Calculations on ordered HgGeP0.5As1.5 [Pc] with mBEEF (remark: doubtful: it includes the strain energy of another functional's geometry) yield an energy relative to the C2 ordering with 50% unlike pairs of 0.347 meV atom⁻¹.